La-doped wurtzite AlN with La on 8.33% of cation sites, (0001) layer, -2% biaxial strain, one quasi-random Al44La4N48 structure, lowest polarization-inversion path found with no constraint on the path, 48 formula units; HSE06 on r2SCAN+rVV10 geometries; calculated bandgap energy (at the transition state): 4.27 eV